Computed values

- NbRh2Al3(110) surface (P4/mmm, #123), 6.2 Å thin film: rev-vdW-DF2 (remark: doubtful: it includes the strain energy of another functional's geometry) surface energy per unit area 2.1 J/m^2
- RuB, (10-10) surface slab, ≈12 Å thick, B → P substitution at the outermost B sites: GGA-PBEsol density of states within about 0.2 eV of the Fermi energy 0.377 states/eV per atom